DFT results

Compound & Space group & Functional & Result \\
\hline
C$_{7}$H$_{14}$CuN$_{4}$S$_{2}$ & No. 4 & r2SCAN+rVV10 & shear modulus 6.7 GPa; modulus of elasticity 17.3 GPa; lateral contraction ratio ν 0.29; ρ 1.71 g/cm^3; inverse volume compressibility 13.7 GPa; universal anisotropy index A^U 0.59 \\
Cs$_{3}$Ca$_{2}$PaTe$_{6}$ & No. 12 & r2SCAN+rVV10 & E above hull 0.0 meV atom⁻¹; energy of cohesion 3.89 eV/atom; ρ 5.11 g/cm^3; ΔH$_{f}$ (incl. SOC) -1.504 eV/atom \\
Ca$_{2}$In$_{6}$Ga & No. 65 & r2SCAN meta-GGA & electron occupation of the 5s subshell per indium atom 1.2; band center ε_5s − E$_{F}$ of occupied In states -5.60 eV; electron occupation of the 5p subshell per indium atom 2.2; band center ε_5p − E$_{F}$ of occupied In states -2.89 eV; electron occupation of the 4s subshell per gallium atom 1.6; band center ε_4s − E$_{F}$ of occupied Ga states -4.46 eV \\
ScNbZn$_{4}$ & No. 216 & r2SCAN meta-GGA & interband contribution to ε$_{2}$ at 3 eV 16; interband contribution to ε$_{2}$ at 5 eV 7.9 \\
Cs$_{2}$NaAlAs$_{2}$ & No. 72 & r2SCAN+rVV10 & mean Bader basin volume V$_{Bader}$ of Cs 38.9 Å³; mean Bader basin volume V$_{Bader}$ of Na 9.8 Å³; mean Bader basin volume V$_{Bader}$ of Al 8.2 Å³; mean Bader basin volume V$_{Bader}$ of As 43.4 Å³ \\
RbTbIn$_{2}$I$_{6}$ & No. 146 & r2SCAN+rVV10 & nearest-neighbour Tb–I distance 3.02 Å; nearest-neighbour In–I distance 3.39 Å; nearest-neighbour Rb–I distance 3.53 Å \\
Mn$_{3}$ZnCN & No. 164 & r2SCAN meta-GGA & magnetic moment per atom 0.00 μB per atom \\
SrNi$_{2}$Pt$_{3}$ & No. 191 & r2SCAN meta-GGA & Sr-site V$_{zz}$ 3.62 ×10²¹ V/m²; EFG asymmetry parameter η at the Sr site 0.00; absolute value of the nuclear quadrupole coupling constant of strontium 26.7 MHz; highest zero-field quadrupole resonance frequency of the Sr nuclei 4.45 MHz; Ni-site V$_{zz}$ 3.04 ×10²¹ V/m²; EFG asymmetry parameter η at the Ni site 0.00 \\